Within r2SCANh, beta-Bi2O3 is found to have a computed minimum vertical gap between the valence and conduction bands of 2.79 eV, a computed band gap including spin-orbit coupling of 2.60 eV, a crystal density of 8.95 g/cm^3 and an energy relative to competing phases of 8 meV per atom. In experiments on it, the band gap is 2.58 eV (β, tetragonal), the band gap is 2.58 eV (β, indirect) and the density is 9.17 g/cm³ (β, metastable phase).
The (01-15) facet of Ba4O3 [R-3m] was studied in r2SCAN+rVV10, where its work function Φ equals 2.62 eV.
Zn2GaO2N [Cmc2_1] was studied in perturbation theory (r2SCAN), where its ε_∞ used in AMSET equals 4.7.
TaSe5 [Cmcm] was studied in DFT (r2SCAN), where its ratio of the second-largest to the largest principal plasma energy equals 0.85, its solar absorptance α_s (flat surface) equals 55 %, its visible light transmittance of a film 10 nm thick equals 56 %, its −ε′/ε″ (633 nm) equals 0.00, its 633 nm reflectivity equals 41 % and its polarization-dependent reflectance difference (633 nm) equals 28 points.
Within DFT (r2SCAN), AgMg2GaTe4 [I-42m] is found to have a crystal density of 4.75 g/cm^3, an energy relative to competing phases of 13 meV per atom and a cohesion energy of 2.96 eV/atom.
Within DFT (r2SCAN), ScCo3B2 [P6/mmm] is found to have a net magnetic moment μ of 0.00 Bohr magnetons per atom.
Within r2SCAN+rVV10, CuMg2AlSe4 [I-4] is found to have a heat of formation of -1.08 eV/atom.
Within DFT (r2SCAN), BaIn2Sb4 [Pnma] is found to have a net magnetic moment μ of 0.00 Bohr magnetons per atom.
Within r2SCAN+U, beta-Cu2V2O7 [C2/c] is found to have a phonon mean free path at 50% cumulative lattice thermal conductivity at 300 K (BTE, r2SCAN+U) of 3.4 nm and a relative weight of four-phonon processes in the scattering of heat-conducting phonons at 300 K (r2SCAN+U Boltzmann transport) of 35.0 %.
Within hybrid DFT (HSE06), Te2Se3Br [P-1] is found to have a computed minimum vertical gap between the valence and conduction bands of 1.39 eV.
BaTe3 [P-42_1m] was studied in r2SCAN+rVV10, where its net magnetic moment μ equals 0.00 Bohr magnetons per atom.
Zn3Zr2O7 [Cmc21] was studied in DFT (r2SCAN), where its V/N equals 11.5 Å³ per atom.